compound	space group	case	method	remark	result
tetragonal TiTaO4	P-42_1m	temperature: 300	r2SCAN+U	without scattering by spins	largest eigenvalue of κ_lat (r2SCAN+U, phonon BTE, T = 300 K) 10.82 W/(m K); average κ_L at 300 K without isotope scattering (r2SCAN+U, phonon BTE) 10.28 W/(m K); a-axis lattice thermal conductivity κ_lat at 300 K (r2SCAN+U, phonon BTE) 10.82 W/(m K); b-axis lattice thermal conductivity κ_l at T = 300 K from Boltzmann transport theory at the r²SCAN+U level 10.82 W/(m K); κ_ph ∥ c (300 K, BTE, r2SCAN with Hubbard U) 9.10 W/(m K)
2H-LiTaSe2	P63/mmc	carriers: holes	PBEsol, with the gap widened to HSE06's	-	high-frequency dielectric constant with the band gap corrected to the HSE06 value 11.4; static permittivity ε_s (HSE06-corrected band gap) 14.6
KCoO2	P21/c	-	r2SCAN+U+rVV10	-	calculated min. direct gap 1.75 eV
monoclinic Se5S(0 0 1) surface	C2/c	-	r2SCAN+rVV10	-	surface energy σ 0.1 J/m^2